Computed values

| formula | system | method | remark | result |
|---|---|---|---|---|
| oxygen-vacancy–fluorine complex near the interface of an amorphous HfO2 film on amorphous Al2O3 | at a depth of 1.9 Å in amorphous HfO2 from interface 1 | r²SCAN | one site in one model; a nearby site is lower; a lower state of another sort isn't counted; not checked against measurements | E_b(F) at constant q = +1 (vs. free F atom, E_b > 0 means bound) 7.31 eV |
| near-interface Al_Ga plus F in an a-HfO2/a-InGaZnO4 stack | at a depth of 2.9 Å in amorphous InGaZnO4 from interface 1 | HSE06 | one site in one model; not checked against measurements | E_b(F) at constant q = +1 (vs. free F atom, E_b > 0 means bound) 2.80 eV; E_b(F) at constant q = 0 (vs. free F atom, E_b > 0 means bound) 2.03 eV; binding energy of F relative to a free F atom (positive if bound), Fermi level at the VBM of amorphous InGaZnO4 1.63 eV; binding energy of F relative to a free F atom (positive if bound), Fermi level at midgap of amorphous InGaZnO4 2.47 eV |